Computed values

We ran GGA-PBEsol on InPd2Au (I4/mmm, tetragonal) and found that its DOS near E_F (about ±0.2 eV) is 0.266 states/eV per atom, its G_Hill is 46.68 GPa, its Hill Young's modulus E_H is 128.1 GPa, its C11 is 210.5 GPa, its C12 is 133.9 GPa and its C13 is 153.2 GPa.
We ran WC on TcRbF6 (Fm-3m, cubic) (+3% equibiaxial strain in (110)) (remark: doubtful: the average over energy may be far from the value at the Fermi level itself, and can even change the other way) and found that its DOS near E_F (about ±0.2 eV) is 2.088 states/eV per atom.
We ran r²SCAN on Ru2VZr (P4/mmm, tetragonal) and found that its DOS near E_F (about ±0.2 eV) is 1.193 states/eV per atom and its Fermi velocity averaged over the Fermi surface is 2.201 10⁵ m/s.
When Cd2Au3Si (R-3m) (on the lattice of Cd2Ni3Si) is calculated with r²SCAN, the DOS near E_F (about ±0.2 eV) is 0.166 states/eV per atom.
When PtCoBaP2 (I-4m2, tetragonal) (constrained to the BaCoNiP2 lattice) is calculated with r2SCAN+rVV10, the DOS near E_F (about ±0.2 eV) is 0.575 states/eV per atom, the spin polarisation near the Fermi level is 12.71 % and the max. atomic spin moment m_s is 0.989 μB.
We ran HSE06 on Co2YP2 (I4/mmm, tetragonal) (-1.6% equibiaxial strain in (100)) and found that its DOS near E_F (about ±0.2 eV) is 0.206 states/eV per atom, its spin polarisation near the Fermi level is 12.33 %, its max. atomic spin moment m_s is 1.025 μB, its total energy per atom referenced to zero strain is 8.477 meV atom⁻¹ and its average in-plane normal stress (+ tensile, − compressive) is -6.406 GPa.
We ran GGA-PBEsol on Pt4RuTa (F-43m, cubic) (remark: doubtful) and found that its DOS near E_F (about ±0.2 eV) is 0.724 states/eV per atom and its max. atomic spin moment m_s is 1.073 μB.
When InRh2Fe (P4/mmm, tetragonal) (6 GPa) is calculated with vdW-DF2, the DOS near E_F (about ±0.2 eV) is 0.790 states/eV per atom, the Fermi velocity averaged over the Fermi surface is 2.470 10⁵ m/s, the spin polarisation near the Fermi level is -65.90 % and the max. atomic spin moment m_s is 3.193 μB.